Calculated properties

formula & case & theory & remark & result \\
\hline
non-crystalline SiOₓ of composition x = 1.5 (Si$_{44}$O$_{66}$ cell) & one HF molecule, at one cell's bottleneck, in a ring of 7 Si and 5 O atoms, centred 2.16 Å from the nearest atom of the undisturbed glass, closest contact H to O 1.61 Å & transition-state theory on r²SCAN+rVV10 & not checked against measurements; the glass is a bond-switching model; may hold only below about 10^2 Pa; uncertain by an order of magnitude or more; a real film may be far more permeable & decimal logarithm of the permeability P (mol m⁻¹ s⁻¹ Pa⁻¹) of that simulation cell in the dilute-gas limit at 25 °C -16.0 \\
hydrogenated amorphous silicon carbonitride (SiCN:H) with 21% H (modelled as Si46N32C26H28) & one NH3 molecule, at one cell's bottleneck, in a ring of 7 Si, 2 C and 5 N atoms, centred 1.33 Å from the nearest atom of the undisturbed glass, closest contact H to H 1.70 Å & transition-state theory on r²SCAN+rVV10 & not checked against measurements; the glass is a bond-switching model; bonds of the glass change; for the intact gas, which may also react with the glass; counted from a lower form of the glass; a lower path may be missing; uncertain by an order of magnitude or more; a real film may be far more permeable & decimal logarithm of the permeability P (mol m⁻¹ s⁻¹ Pa⁻¹) of that simulation cell in the dilute-gas limit at 200 °C -44.3; decimal logarithm of the permeability P (mol m⁻¹ s⁻¹ Pa⁻¹) of that simulation cell in the dilute-gas limit at 400 °C -35.7 \\
SiO$_2$ glass of ordinary density modelled by the bond-switching method & one HCl molecule, at one cell's bottleneck, in a ring of 7 Si and 7 O atoms, centred 2.13 Å from the nearest atom of the undisturbed glass, closest contact H to O 1.65 Å & transition-state theory on r²SCAN+rVV10 & not checked against measurements; the glass is a bond-switching model; may hold only below about 10^5 Pa; uncertain by an order of magnitude or more; a real film may be far more permeable & decimal logarithm of the permeability P (mol m⁻¹ s⁻¹ Pa⁻¹) of that simulation cell in the dilute-gas limit at 25 °C -40.2 \\
amorphous MgAl2O4 & one He atom & transition-state theory on rev-vdW-DF2 on r²SCAN+rVV10 geometries & not checked against measurements; a learned potential made the glass; uncertain by an order of magnitude or more; a real film may be far more permeable & common logarithm of the infinite-dilution permeability in mol m⁻¹ s⁻¹ Pa⁻¹ at T = 25 °C (median of 5 supercells) -42.4; common logarithm of the infinite-dilution permeability in mol m⁻¹ s⁻¹ Pa⁻¹ at T = 200 °C (median of 5 supercells) -31.7; common logarithm of the infinite-dilution permeability in mol m⁻¹ s⁻¹ Pa⁻¹ at T = 400 °C (median of 5 supercells) -26.3 \\
a-GeSe$_2$ & one H2O molecule & transition-state theory on r²SCAN+rVV10 & not checked against measurements; a learned potential made the glass; uncertain by an order of magnitude or more; a real film may be far more permeable; in some cells a lower path may be missing, or the top is approximate, as no saddle converged, or one of the path's saddles is unconfirmed, so the barrier may be too low & common logarithm of the infinite-dilution permeability in mol m⁻¹ s⁻¹ Pa⁻¹ at T = 200 °C (median of 5 supercells) -15.8; common logarithm of the infinite-dilution permeability in mol m⁻¹ s⁻¹ Pa⁻¹ at T = 400 °C (median of 5 supercells) -15.5 \\
a-Hf$_2$Si$_2$O$_5$N$_2$ & one H2O molecule & transition-state theory on r²SCAN+rVV10 & not checked against measurements; a learned potential made the glass; for the intact gas, which may also react with the glass; may be too low, as a cell with no path isn't counted; uncertain by an order of magnitude or more; a real film may be far more permeable; in some cells the gas reacts beyond the saddle, or a lower path may be missing & common logarithm of the infinite-dilution permeability in mol m⁻¹ s⁻¹ Pa⁻¹ at T = 200 °C (median of 4 supercells) -36.0; common logarithm of the infinite-dilution permeability in mol m⁻¹ s⁻¹ Pa⁻¹ at T = 400 °C (median of 4 supercells) -30.2; common logarithm of the infinite-dilution permeability in mol m⁻¹ s⁻¹ Pa⁻¹ at T = 900 °C (median of 4 supercells) -24.2 \\
a-GeSe & one H2 molecule, single-cell bottleneck, center-to-nearest-atom distance 2.11 Å in the pristine glass, closest approach 2.54 Å between H and Se & transition-state theory on r²SCAN+rVV10 & not checked against measurements; a learned potential made the glass; uncertain by an order of magnitude or more; a real film may be far more permeable & decimal logarithm of the permeability P (mol m⁻¹ s⁻¹ Pa⁻¹) of that simulation cell in the dilute-gas limit at 25 °C -25.7; decimal logarithm of the permeability P (mol m⁻¹ s⁻¹ Pa⁻¹) of that simulation cell in the dilute-gas limit at 200 °C -21.1; decimal logarithm of the permeability P (mol m⁻¹ s⁻¹ Pa⁻¹) of that simulation cell in the dilute-gas limit at 400 °C -18.7 \\
Si$_{52}$N$_{56}$H$_{16}$ supercell representing Si-rich amorphous SiN:H with 13 at% H & one H2 molecule, at one cell's bottleneck, in a ring of 7 Si and 6 N atoms, centred 1.87 Å from the nearest atom of the undisturbed glass, closest contact H to Si 1.97 Å & transition-state theory on r²SCAN+rVV10 & not checked against measurements; the glass is a bond-switching model; uncertain by an order of magnitude or more; a real film may be far more permeable & decimal logarithm of the permeability P (mol m⁻¹ s⁻¹ Pa⁻¹) of that simulation cell in the dilute-gas limit at 25 °C -42.2; decimal logarithm of the permeability P (mol m⁻¹ s⁻¹ Pa⁻¹) of that simulation cell in the dilute-gas limit at 200 °C -31.5; decimal logarithm of the permeability P (mol m⁻¹ s⁻¹ Pa⁻¹) of that simulation cell in the dilute-gas limit at 400 °C -26.1 \\
a-As$_2$Se$_3$ & one CH4 molecule & transition-state theory on r²SCAN+rVV10 & not checked against measurements; a learned potential made the glass; uncertain by an order of magnitude or more; a real film may be far more permeable; in some cells one of the path's saddles is unconfirmed, so the barrier may be too low, or a lower path may be missing & common logarithm of the infinite-dilution permeability in mol m⁻¹ s⁻¹ Pa⁻¹ at T = 25 °C (median of 5 supercells) -34.0; common logarithm of the infinite-dilution permeability in mol m⁻¹ s⁻¹ Pa⁻¹ at T = 200 °C (median of 5 supercells) -26.8; common logarithm of the infinite-dilution permeability in mol m⁻¹ s⁻¹ Pa⁻¹ at T = 400 °C (median of 5 supercells) -23.1 \\